DFT results

formula & space group & case & functional & ⁶⁹Ga nuclear quadrupole coupling eQV_zz/h [MHz] & ∫(ρ↑ − ρ↓) dV over the atom's Voronoi cell [electrons] \\
\hline
wurtzite GaN & P63mc & Li on Ga's site next to S on N's site, charge +1, spin 1, about Cs symmetry, nucleus: Ga with 3 N at 1.91 to 1.93 Å and 1 S at 2.29 Å, 4.87 Å from the atom with the most spin & DD-PBE0 on HSE06 geometries & 36.3 & 0.005 \\